DFT results

Calculations on an O atom (bonded to 4 In; 3.77 Å from the defect) at interstitial H (charge -1; as H on metal; nearest metals In at 1.8 Å, In at 1.9 Å, In at 2.6 Å, Zn at 3.2 Å and In at 3.6 Å) in a-InGaZnO4 (cooling rate 270 K/ps) with LAK on r2SCAN geometries (remark: such values missed their lab check; a learned potential made the glass; usually not the lowest form at this charge) yield a quadrupole coupling C_Q of ¹⁷O of -1.11 MHz.